First-principles data

Formula	Symmetry	System	Method	max. power factor/τ (T = 300 K) [×10¹⁰ W/(m K² s)]	max. power factor/τ (T = 600 K) [×10¹⁰ W/(m K² s)]	max. power factor/τ (T = 900 K) [×10¹⁰ W/(m K² s)]
SrAl2(PO4)2F2	P212121, #19	electron transport	HSE06 + spin-orbit coupling	3.6	9.6	15